Computed values

La1 N1 Rh1 (space group P42/mmc, No. 131) by DFT-r2SCAN → mean Bader basin volume V_Bader of La 20.3 Å^3, mean Bader basin volume V_Bader of Rh 22.1 Å^3, mean Bader basin volume V_Bader of N 11.6 Å^3